| Compound | Symmetry | System | Method | Remark | Result |
|---|---|---|---|---|---|
| aqueous cleavage of the Si-N bond of Si(OSi(OH)3)(OH)2-NHSiH3 (a cluster model of nitride with silica on it) by F⁻ with NH4⁺ | - | explicit solvation by 3 extra waters, 1 molar etchant in preassociated form, associative channel | r2SCAN-D4/SMD//B3LYP-D4 | this method missed its lab check | free energy of the product complex with respect to the isolated reactants at 25 °C -26.8 kJ/mol |
| gallium on the silicon site near the interface of a-SiO₂ on a-InGaZnO₄ | - | d = 1.8 Å from interface 2 into a-SiO₂, local coordination 4 × O | TASK | one site in one model; one charge is only metastable; not converged with the cell's size; the same calculation in HSE06 missed its lab check | Fermi level above the amorphous InGaZnO₄ VBM at which charge states 0 and -1 have equal formation energy -0.30 eV |
| m-ZrO₂ | - | nitrogen–chlorine defect pair (NO–ClO), charge +3, spin 1/2, on the O site with 3 Zr at a mean 2.09 Å and the O site with 3 Zr at a mean 2.09 Å, about C1 symmetry, nucleus: Zr with 7 O at 2.07 to 2.29 Å, 3.02 Å from the atom with the most spin | DD-PBE0 on HSE06 geometries | the isotropic part lacks core polarization | ⁹¹Zr anisotropic hyperfine coupling constant b (A∥ = a + 2b) -1.84 MHz |
| the reaction NH3* → NH2* + H* on Ir(211) precovered with 1.6 (EtCp) per nm² | - | 1.82 nm² cell | harmonic transition-state theory on rev-vdW-DF2 | this method missed its lab check on clean surfaces' barriers; any barrier to entering the layer is left out | log10 of the probability of reaction per impinging gas molecule at 300 °C, provided the layer does not block it -0.1 |
| gaseous SnMe3(O2CH) | - | name: (formato)trimethyltin | binary-encounter-Bethe (BEB) theory on Hartree-Fock orbitals with an ωB97M-V threshold | this method missed its lab check | peak value of the total electron ionisation cross-section Q_ion 16.6 Å² |
| OH-terminated α-cristobalite SiO₂(101) with 4.9 single Si-OH groups per nm² | - | band of the Si-O stretch of O bonded to Hf and Si (mixed with the umbrella of SiH3 bonded to O; antisymmetric Hf-O stretch of O bonded to Hf and Si; the lower in wavenumber of 2 such; one mode per cell) at the reacting site after the step Hf-O-H* + SiH3(NiPr2) → Hf-O-SiH3* + HNiPr2 (earlier: HfCl4 binds at O-H and loses Cl as HCl, then H2O replaces the grafted group's Cl with OH, releasing HCl (three times)), in-plane cell area of 1.6 nm² | r2SCAN+rVV10 | such values missed their lab check in r2SCAN+rVV10; the product may have lower forms | ν̃_harm 1036 1/cm; harmonic wavenumber after deuteration (H → D) 1016 1/cm |
| defect complex of an oxygen vacancy and an added hydrogen atom near the a-HfO₂/a-SiO₂ heterointerface | - | z = 1.5 Å into amorphous SiO₂, with z = 0 at interface 1 | HISS | one site in one model; a metastable level in HSE06; the same calculation in HSE06 missed its lab check | Fermi level above the amorphous HfO₂ VBM at which charge states +1 and 0 have equal formation energy 5.44 eV |
| Ru | P63/mmc | cleavage through a sheet of Cr on Ru sites in the (0001) plane, 3.95 Cr per nm² or 1 per 4 primitive cells of the plane, neutral cell, cut between atomic planes 2.13 Å apart, with Cr in the crystal before cleaving | r²SCAN | r2SCAN probably overstates the clean faces' magnetism; estimated from the stress that remains | out-of-plane expansion at the sheet -0.02 angstrom |
| amorphous In-Zn mixed oxide with a molar In-to-Zn ratio of 5:1 | - | In atom (bonded to 5 O; 3.49 Å from the defect) at an O vacancy (charge 0; the missing O was bonded to 3 In; nearest metals In at 2.3 Å, In at 2.3 Å, In at 2.4 Å, In at 2.8 Å and In at 3.2 Å) | r²SCAN | such values missed their lab check, which had only other elements; a learned potential made the glass; the sign means little, as η is near 1 | ¹¹⁵In quadrupolar coupling constant C_Q 156 MHz; η_Q 0.95 |
| nearest-neighbor O_Se–O_Se pair on opposite sides of a free-standing 2H-MoSe₂ monolayer | - | - | dielectric-dependent range-separated hybrid r2SCAN | the defect holds the carrier little better than the perfect sheet does; a charge is only barely stable; such values missed their lab check | (-1/0) charge transition level above the VBM 2.38 eV; (-1/0) charge transition level below the CBM 0.05 eV; absolute (0/-1) transition level (vacuum level = 0) -3.60 eV |
| zircon-type ZrSiO₄ | - | silicon–oxygen divacancy (VSi–VO), charge -3, spin 1/2, about Cs symmetry, nucleus: Zr with 7 O at 2.14 to 2.30 Å, with the most spin | r2SCAN on HSE06 geometries | hardly checked against measurements for such a metal; much of the isotropic part may be the PAW potential's error; the isotropic part is numerically unsure by about 3 MHz; the orbital term is left out, and may be large; the isotropic part lacks core polarization; in a test radical the isotropic part was over 25% off the all-electron value | isotropic hyperfine parameter a for zirconium-91 -76.3 MHz |
| baddeleyite-type HfO₂ | - | lithium–magnesium defect pair (Liᵢ–Mg_Hf), charge -1, atom: O with 1 Li at 2.02 Å, 2 Hf at 2.03 to 2.11 Å and 1 Mg at 2.17 Å, 2.0 Å from the defect | r²SCAN | - | ground-state Bader charge of O -1.36 e; Bader charge difference Δq of O (defective minus pristine crystal) -0.07 e |
| surface reaction RhCl(CO)₂(ads) → Rh(CO)₂(ads) + Cl(ads) on Al/Rh-terminated RhAl(110) initially covered with C₂H₅ at 4.0 per nm² | - | in-plane cell area 1.01 nm² | harmonic transition-state theory on RPBE//rev-vdW-DF2 | may be too fast, as any rise to the separated fragments isn't counted | log10 k_fwd (s⁻¹) at 200 °C 12.1; log10 k_fwd (s⁻¹) at 300 °C 12.2; log10 k_fwd (s⁻¹) at 400 °C 12.3; log10 of the probability of reaction per impinging gas molecule at 300 °C, provided the layer does not block it 0.0 |
| amorphous InGaZnO4 | - | O atom (neighbours Ga at 1.84 Å (which has 4 O), Zn at 2.02 Å (4 O), In at 2.11 Å (5 O); 3.22 Å from the defect) at an O vacancy (charge +2; the missing O was bonded to 4 Zn; nearest metals Zn at 2.3 Å, Zn at 2.4 Å, Zn at 2.4 Å, Zn at 3.3 Å and Zn at 3.4 Å) | LAK with a full core hole on r2SCAN geometries | such values missed their lab check; a learned potential made the glass | oxygen K-edge absorption threshold shift ΔE relative to the same atom in the absence of the defect -0.82 eV; ΔE_centroid (O K-edge XAS, relative to the same atom without the defect) 0.10 eV |
| Al(CH₃)₂Cl on the (100) surface of rhodium | - | - | detailed balance with unit sticking on RPBE//rev-vdW-DF2 | the same calculation in rev-vdW-DF2 missed its lab check on binding energies; some starts fell apart, so it may be short-lived | base-10 logarithm of the desorption rate constant in s⁻¹ at 200 °C 10.0; base-10 logarithm of the desorption rate constant in s⁻¹ at 300 °C 11.4; base-10 logarithm of the desorption rate constant in s⁻¹ at 400 °C 12.3 |
| single W adatom on a pseudomorphic Cu bilayer on W(110) | - | - | r2SCAN+rVV10 | this method missed its lab check on metal adatoms; probably depends on the cell's size; functionals disagree on its spin; the added element's arrangement is assumed; one such structure, met by chance | adsorption energy from the isolated gas-phase atom, surface-incorporated or rearranged configuration -7.804 eV |
| amorphous Ga-Zn mixed oxide with a molar Ga-to-Zn ratio of 2:1 | - | Ga atom (bonded to 4 O; 3.27 Å from the defect) at an O vacancy (charge +2; the missing O was bonded to 3 Ga; nearest metals Ga at 1.7 Å, Ga at 1.9 Å, Ga at 2.5 Å, Ga at 3.3 Å and Zn at 3.3 Å) | LAK on r2SCAN geometries | such values missed their lab check; a learned potential made the glass; includes a lasting rearrangement of the glass | C_Q (e²qQ/h) of ⁷¹Ga 20.5 MHz |
| the gas-phase dissociation MnCp(CO)2(NH3) → Mn(CO)2(NH3) + Cp | - | - | PBE0-D3(BJ)//ωB97X-D3(BJ) | not checked against measurements; the double hybrid and the other functionals disagree | 0 K bond dissociation energy 3.63 eV |
| shorted MIM capacitor with a wurtzite Al₀.₆₇Sc₀.₃₃N(0001) dielectric and Pt(111) electrodes | - | 8 cation planes thick, ordered alloy with zigzag chains of the rarer cation, fcc Pt strained to fit the film, abrupt single-domain model, polarized from bottom to top, with one added H atom in the layer of cation plane 7 from the bottom, one per 55 Å², neutral cell | LDA on r2SCAN+rVV10 geometries | not checked against measurements | uncorrected formation energy of the extra H referenced to H₂ at 0 K -0.03 eV |
| Si(110) with adsorbed H covering the rest of the surface | - | band of the antisymmetric Ge-H stretch of GeH3 bonded to Si (one mode per cell) at the reacting site after the step Ge2H6(g) → GeH3* + GeH3* (at two bonded surface atoms (bare Si and bare Ge)), in-plane cell area of 1.3 nm² | r2SCAN+rVV10 | not checked against measurements; the product may have lower forms | infrared band strength per cell for out-of-plane polarisation 0.5 km/mol |
| AlN | - | nitrogen–aluminum divacancy (VN–VAl), total spin moment of 1 μB in the +1 charge state and 0 μB in the 0 charge state, with a metastable structure in the 0 charge state | HSE06 + one-dimensional multiphonon theory | the carrier changes its orbital on the way; from an extrapolated curve; such values missed their lab check badly, and real capture can be far faster | hole capture cross-section σ_p at 300 K via direct multiphonon emission, defect charge q = 0 before capture 3.1e-18 cm²; hole capture cross-section σ_p at 150 K via direct multiphonon emission, defect charge q = 0 before capture 2.9e-18 cm²; hole capture cross-section σ_p at 450 K via direct multiphonon emission, defect charge q = 0 before capture 4.9e-18 cm²; hole capture coefficient C_p at 300 K by direct multiphonon capture, initial charge state 0 2.9e-11 cm³/s; thermal activation energy of σ_p near 300 K, hole capture by the defect in charge state 0 0.02 eV |
| Al₃Sc | Pm3̄m, No. 221 | copper atoms randomly occupying aluminum lattice sites, 4% of Al sites, equivalent to 2.9 per 100 total lattice sites | PBEsol | - | g(E_F), electronic density of states per atom at the Fermi level 0.32 states/(eV atom) |
| wurtzite GaN | P63mc | Ca on Ga's site next to Cd on Ga's site, net spin 0 μB at charge 0 and 1 μB at charge -1 | HISS | the spin is unsure; may be a broken-symmetry spin state; from an extrapolated curve; such barriers missed their lab check, and real ones can be far lower | classical barrier for hole capture at charge state -1 (configuration-coordinate diagram) 0.00 eV |
| Cu₃Sn | Pmmn, No. 59 | (1 0 0) slab, D0a structure, axes b < c < a, 16.4 Å slab, with a stepped cut in a cell of 4.28 × 9.56 Å | r²SCAN | - | WF 4.5 eV |